[DFT-r2SCAN] Pd5Te6 in C2/m: unscreened Drude plasma frequency ħω_p = 4.31 eV, smallest principal value of unscreened ħω_p = 4.12 eV, localised surface plasmon Q factor (−ε1/ε2) for 633 nm light = 1.7, solar absorptance of an opaque sample = 24 %, visible light transmittance of a 10 nm film = 40 %, ⟨ε2^inter⟩ (800–2500 nm) = 56